- PtF4 (Fdd2), (100) surface, 11.6 Å film: PBEsol specific surface energy 0.98 J/m2
- wurtzite indium antimonide(10-10), 8.0 Å slab: PBEsol specific surface energy 0.37 J/m2
- zircon-type calcium chromate(110), 10.4 Å slab: PBEsol+U (remark: doubtful: it includes the strain energy of another functional's geometry) specific surface energy 0.47 J/m2
- wurtzite magnesium selenide(10-10) (#186), 14.6 Å slab: PBE+D3(BJ) (remark: doubtful: it includes the strain energy of another functional's geometry) specific surface energy 0.59 J/m2